- TiSSe (P6₃mc, #186), sheet, 4 ML: PBE+D3(BJ) (remark: doubtful) electron affinity 5.8 eV
- GeTe (Ibam, #72), sheet, 1 layer thick: HSE06@PBE electron affinity 4.4 eV [experiment: GeTe (R3m): electron affinity 4.2 eV (2e+20 carriers per cm³, from Al-Al2O3-GeTe junction, tunnelling)]
- ScInN2 (P4/mmm), (110) surface, 9.1 Å film: LDA electron affinity 3.9 eV
- 3R-MoSe₂ (R3m, #160), sheet, 1 layer thick: PBE+D3(BJ) electron affinity 3.7 eV
- ordered Mg₀.₇₅Zn₀.₂₅O (C2/m, #12), (010) surface plane, 4.5 Å slab: PBEsol electron affinity 3.6 eV
- SiGe₅ (I4̄m2, #119), (100) surface plane, 6.0 Å slab, dangling bonds saturated with H: HSE06@PBE electron affinity 2.8 eV
- Cs₂S₃ (Cmc2₁, #36), (100) surface plane, 11.4 Å slab: PBE0@PBE electron affinity 2.0 eV
- 3R-WS₂ (R3m, #160), sheet, 3 ML: rSCAN (remark: doubtful) electron affinity 4.0 eV
- chalcopyrite CuGaTe2 (I-42d), (110) surface, 6.5 Å film: PBE electron affinity 4.4 eV
- ordered AlP₀.₅As₀.₂₅Sb₀.₂₅ (R3m, #160), (112̄0) surface plane, 8.1 Å slab: revTPSS electron affinity 4.2 eV
- ordered NaMgSb₀.₅As₀.₅ (Pmma, #51), (110) surface plane, 9.0 Å slab: LDA electron affinity 3.5 eV
- Al₃P₂As (Pmn2₁, #31), (100) surface plane, 3.9 Å slab: RPBE electron affinity 3.6 eV
- AgCoO₂ (R3̄m, #166), (112̄0) surface plane, 5.7 Å slab: PBEsol electron affinity 4.4 eV
- alpha-MgH₂ (P4₂/mnm, #136), (100) surface plane, 11.3 Å slab: PBE electron affinity 2.8 eV
- Cs₂PtC₂ (P3̄m1, #164), (112̄0) surface plane, 11.5 Å slab: LAK electron affinity 1.0 eV
- chalcopyrite-type CuPN₂, (110) surface plane, 9.3 Å slab: PBE+D4 electron affinity 4.1 eV
- ordered Hf₀.₅Zr₀.₅O₂ (I4̄m2, #119), (100) surface plane, 4.0 Å slab: HSE06@PBE electron affinity 2.4 eV
- ordered Sc₀.₅Ga₀.₅N (P3m1, #156), (112̄0) surface plane, 6.8 Å slab: PBE electron affinity 2.5 eV
- MgLa2TiO6 (R-3), (11-20) surface, 8.4 Å film: PBE electron affinity 2.8 eV
- R8 Si (R3̄, #148), (101̄0) surface plane, 3.4 Å slab, dangling bonds saturated with H: HSE06 electron affinity 2.4 eV
- CdCl2-type NiCl₂, sheet, 3 ML: r²SCAN0 electron affinity 3.1 eV
- In2GaSb3 (P3m1), (11-20) surface, 6.8 Å film: AM05 electron affinity 4.3 eV
- orthorhombic BaBr2 (Pnma), (001) surface, 4.9 Å film: PBE0@PBE electron affinity 1.7 eV
- ordered AlTe₀.₅Se₀.₂₅S₀.₂₅, sheet: revPBE+D3 (remark: doubtful) electron affinity 3.4 eV
- ordered Hg₀.₄Zn₀.₆S (R3m, #160), (112̄0) surface plane, 7.8 Å slab: rev-vdW-DF2 electron affinity 4.5 eV
- PbCdTe₂ (R3̄m, #166), (112̄0) surface plane, 9.0 Å slab: PBE electron affinity 4.1 eV
- NiGa₂S₄, sheet: r2SCAN electron affinity 3.8 eV
- ordered MgI₁.₂₅Br₀.₇₅ (Cm, #8), sheet, 2 ML: LDA electron affinity 3.1 eV
- InGaAsSb (R3m), (11-20) surface, 6.6 Å film: PBEsol+D3 electron affinity 4.5 eV
- zinc-blende SiGe (F-43m), (110) surface, 9.9 Å film, hydrogen-capped: PBE electron affinity 3.4 eV
- HgTe (P3₂21, #154), (101̄0) surface plane, 15.1 Å slab: PBE electron affinity 4.3 eV [experiment: HgTe (F-43m): electron affinity 5.5 eV]
- ordered AlSe₀.₅S₀.₅ (Pmn2₁, #31), (100) surface plane, 5.6 Å slab: r2SCAN electron affinity 4.3 eV